Computed values

1. In6MgSn5 [Cmmm]: DFT-r2SCAN plasma frequency 7.81 eV, Fermi velocity vF (rms) 11.5 ×10⁵ m/s, electrical resistivity times electron MFP 9.74 ×10⁻¹⁶ Ω m², plasma frequency along the direction where it is lowest 7.56 eV, largest principal value of ωp 8.10 eV, ρλ along the most favorable axis 9.24 ×10⁻¹⁶ Ω m²
2. Ta3Cr3C [Fd-3m]: DFT-r2SCAN reflectance (λ = 450 nm) 58 %, reflectance (λ = 550 nm) 60 %, reflectance (λ = 633 nm) 61 %, reflectance (λ = 650 nm) 60 %